| Crystal | Symmetry | System | Method | Volume [Å³/atom] |
|---|---|---|---|---|
| Ag$_{4}$CaP$_{2}$ | Cmmm, #65 | at 2.5 GPa | hybrid DFT (HSE06) | 18.0 |